CsRbNi2Cl6 [P-6m2] was studied in DFT-PBEsol (remark: doubtful), where its mh* (harmonic average over directions) equals 1.517 m_0.